DFT results

- Nb2S5 in I4/mmm, at 2 GPa: PBEsol volumetric strain -3.695 %
- tetragonal Sr2HfTiO6 in P4/mmm, external pressure of 6 GPa: PBEsol volumetric strain -3.072 %